Calculated properties

Calculations on GaZnAuTi (space group Pmmm) with vdW-DF yield a volume of 17.1 Å³/atom. With r2SCAN+SOC, we obtain for GaAlNb<sub>8</sub>Ge<sub>2</sub> (space group P422) a calculated band gap E<sub>g</sub> of 0.00 eV. With PBEsol, we obtain for In<sub>3</sub>P<sub>2</sub>As (space group Imm2) a Hill shear modulus of 30.34 GPa, a polycrystalline Young's modulus (Hill) of 78.48 GPa, a Poisson's ratio ν<sub>H</sub> in the Hill approximation of 0.293, an empirically predicted hardness H<sub>V</sub> of 4.582 GPa and an aggregate compressional wave velocity V<sub>P</sub> of 4.520 km/s. Calculations on GdCa<sub>2</sub>O<sub>3</sub> (space group P-3m1) with SCAN+rVV10 (remark: not the ground state) yield a net magnetization of 1.21 μB/atom. Calculations on WN (tungsten mononitride) (space group P6<sub>3</sub>/mmc) with r2SCAN yield an electronic density of states near the Fermi level (within about 0.2 eV) of 0.386 states/eV per atom, a mean magnitude of the group velocity on the Fermi surface of 8.259 10⁵ m/s, a directionally averaged bare plasma frequency of 8.759 eV, an intraband plasma frequency ω<sub>p</sub> (E ∥ ab) of 9.562 eV, a Drude plasma frequency for light polarized along c of 6.875 eV and a directionally averaged resistivity–mean free path product of 5.852 10⁻¹⁶ Ω m². Calculations on InIrNbLi (space group F-43m) with PBEsol yield a volume of 15.6 Å³/atom. Calculations on AlIn<sub>3</sub>P<sub>3</sub>Sb (space group Pmm2) (+2% biaxial strain in the (100) plane) with revTPSS yield a calculated band gap E<sub>g</sub> of 0.31 eV. With MACE-MPA-0 (machine-learned potential), we obtain for Sn<sub>2</sub>GePb<sub>7</sub> (space group R3m) a volume of 39.0 Å³/atom. With PET-OMat-S (machine-learned potential), we obtain for SnAgCuBeTe<sub>4</sub> (space group I-4) a Hill shear modulus of 16.36 GPa, a polycrystalline Young's modulus (Hill) of 43.79 GPa, a highest Gamma-point phonon wavenumber of the calculated cell of 438.6 cm⁻¹, an enthalpy of mixing ΔH<sub>mix</sub> from the I-42m end members BeCu<sub>2</sub>SnTe<sub>4</sub> and BeAg<sub>2</sub>SnTe<sub>4</sub> of 3.055 meV per atom, a Poisson's ratio ν<sub>H</sub> in the Hill approximation of 0.338 and an aggregate compressional wave velocity V<sub>P</sub> of 3.412 km/s. Calculations on In<sub>2</sub>MgSeS<sub>2</sub>Te (space group P1) with PBEsol yield a heat of formation of -0.68 eV/atom. With vdW-DF-cx, we obtain for CuAuSc<sub>2</sub> (space group Fm-3m) (remark: without LO-TO splitting) a top zone-centre optical mode of 238 cm⁻¹. With PET-MAD-S 1.6 (machine-learned potential), we obtain for CsNaLi2Se2 (space group P4mm) (remark: without LO-TO splitting) a top zone-centre optical mode of 385 cm⁻¹. Calculations on Ba<sub>2</sub>KSbO<sub>5</sub> (space group Immm) with r2SCAN yield a volume of 17.5 Å³/atom. With HSE06, we obtain for V<sub>2</sub>NbHfN<sub>4</sub> (space group P3m1) (remark: doubtful: the average over energy may be far from the value at the Fermi level itself, and can even change the other way) an electronic density of states near the Fermi level (within about 0.2 eV) of 0.181 states/eV per atom. In experiments on In0.25Ga0.75As (alloy, F-43m), the band gap is 1.18 eV (film, strained on GaAs, optical measurement). Calculations on ordered In<sub>0.25</sub>Ga<sub>0.75</sub>As (space group Amm2) with MS-B86bl yield a calculated minimum direct energy gap of 0.159 eV. With TM, we obtain for InBaN (space group P4/nmm) a volume of 23.3 Å³/atom. With SOGGA, we obtain for Pd<sub>2</sub>Ta (space group Cmcm) a polycrystalline transverse sound velocity of 2.122 km/s and an elastic Debye temperature θ<sub>D</sub> of 286.6 K. Calculations on ordered CuAlSe0.5S0.5Te (space group C2, no. 5) (-1.5% uniaxial strain along [010]) with PBEsol yield a lowest q = 0 optical phonon frequency ν<sub>opt</sub> (minus sign if imaginary) of 57.71 cm⁻¹. Calculations on LaHTe2 (space group P21/m) with r2SCAN yield a heat of formation of -1.08 eV/atom. Calculations on In4P2BiSb (space group P3m1) with HSE06 yield a heat of formation of -0.15 eV/atom. Calculations on Al<sub>3</sub>PSb<sub>2</sub> (space group P3m1) (at 4.5 GPa) with r2SCAN0 yield a calculated band gap E<sub>g</sub> of 1.92 eV. Calculations on Pd<sub>3</sub>V (space group Pm-3m) with r2SCAN (remark: not the ground state) yield a lowest q = 0 optical phonon frequency ν<sub>opt</sub> (minus sign if imaginary) of 133.7 cm⁻¹. With PBEsol, we obtain for B<sub>4</sub>N<sub>2</sub>AsP (space group Pm) (at 4.5 GPa) an electronic density of states near the Fermi level (within about 0.2 eV) of 0.042 states/eV per atom. With vdW-DF-cx, we obtain for rhombohedral tungsten(IV) sulfide (+2.25% shear strain between [11-20] and [0001]) a lowest q = 0 optical phonon frequency ν<sub>opt</sub> (minus sign if imaginary) of 293.9 cm⁻¹. Calculations on Al<sub>4</sub>CdRhY<sub>2</sub> (space group Amm2) with r2SCAN yield a ρ(300 K) of 40.0 uOhm cm. With r2SCAN+SOC, we obtain for Ga<sub>3</sub>P<sub>2</sub>As (space group C222) a calculated band gap E<sub>g</sub> of 1.60 eV. With PBEsol, we obtain for Mn<sub>2</sub>ZrO<sub>6</sub> (space group P-31m) (on the lattice of TiMn2O6) a lowest q = 0 optical phonon frequency ν<sub>opt</sub> (minus sign if imaginary) of 157.3 cm⁻¹. As measured, unstrained BaO (Fm-3m) has a static permittivity of 34 (at 248 and 333 K, 600 MHz). Calculations on NiAs-type baria (+2.4% uniaxial strain along [1-100], other dimensions held) with r2SCAN yield a total (electronic + ionic) dielectric constant of 26.4. With PBEsol, we obtain for KBC (space group P63/mmc) a Hill shear modulus of 102.1 GPa, a polycrystalline Young's modulus (Hill) of 241.1 GPa, a single-crystal elastic constant C11 of 392.2 GPa, a single-crystal elastic constant C12 of 65.67 GPa, a single-crystal elastic constant C13 of -0.35 GPa and a single-crystal elastic constant C33 of 257.6 GPa. With MACE-MPA-0 (machine-learned potential), we obtain for Li<sub>4</sub>Pt<sub>2</sub>Ba (space group I4/mmm) (remark: doubtful: the cell is unstable against strain in DFT) a bulk modulus B of 55 GPa. With EAM (force field), we obtain for WTa<sub>5</sub> (space group P-3m1) a lowest q = 0 optical phonon frequency ν<sub>opt</sub> (minus sign if imaginary) of 96.16 cm⁻¹. With PBEsol, we obtain for RbAg2CuS2 (space group I4/mmm) a lowest q = 0 optical phonon frequency ν<sub>opt</sub> (minus sign if imaginary) of -55.27 cm⁻¹.